First-principles data

Formula, System, Method, Remark, Result
transition structure for formation of Rh(CH2CHCH2)2Cl and Al(CH2CHCH2)(CH3)2 via gas-phase ligand exchange of Rh(CH2CHCH2)3 with Al(CH3)2Cl, step 1 of the 2-step singlet mechanism, ωB97X-D3(BJ), -, separation of the aluminum and carbon atoms between which the reaction forms a bond 2.10 Å; MBO(Al–C) for the bond formed during the reaction 0.69
gas-phase ligand exchange RuCp2 + Al(CH3)3 → Ru(CH3)Cp + Al(CH3)2Cp, -, r2SCAN-D4 on a saddle from the learned potential OrbMol-v2, not checked against measurements; DFT didn't confirm this saddle, "zero-point-exclusive TS energy relative to the reactants at infinite separation (S = 0 path, elementary step 1 of 2) 131.9 kJ mol⁻¹"